Simulation summary

Compound	Space group	Theory	Electron density of states mass [m_e]	Effective density of conduction states at 300 K [per cm³]	Distance to the next conduction band [eV]	Hole mass [m_e]	Hole density of states mass [m_e]	Effective density of valence states at 300 K [per cm³]
BaCaGe	P4/nmm	DFT (r2SCAN)	0.25	3.1e+18	0.91	0.99	1.7	5.6e+19